According to PBEsol on rescaled r2SCAN geometries, C migration by the interstitial mechanism in ZrSi2 (space group Cmcm) (remark: not checked against measurements; one hop wasn't confirmed by a DFT saddle, so a barrier may be higher) has a diffusion barrier along [001] without ZPE correction of 1.19 eV and a migration energy Em along [001] including r2SCAN ZPE of 1.15 eV. According to r2SCAN, F interstitial migration in Ta4N5 (space group I4/m) (F kicks out N and takes its lattice site en route) (remark: not checked against measurements; one hop wasn't confirmed by a DFT saddle, so a barrier may be higher) has a diffusion barrier along [001] without ZPE correction of 2.90 eV and a ZPE-corrected diffusion barrier along [001] of 2.90 eV. At the RPBE on rescaled r2SCAN geometries level, C interstitial migration in Ru2Al3 (space group I4/mmm) (remark: not checked against measurements) shows a diffusion barrier along [001] without ZPE correction of 1.68 eV and a migration energy Em along [001] including r2SCAN ZPE of 1.66 eV. At the r2SCAN level, S migration by the interstitial mechanism in RuO2 (space group P42/mnm) (remark: not checked against measurements; run without spin, though r2SCAN would give the crystal moments; a lower path may have been missed) shows a diffusion barrier along [001] without ZPE correction of 1.71 eV and a ZPE-corrected diffusion barrier along [001] of 1.64 eV.